DFT results

crystal  symmetry  method  SOC-induced valence-band spin splitting [meV]  VB spin-splitting coefficient α [eV Å]  conduction-band spin splitting [meV]  spin-splitting coefficient α$_{CB}$ [eV Å]
CaAc2ZrO6  P21/c  r²SCAN+SOC  0.00  0.00  0.00  0.00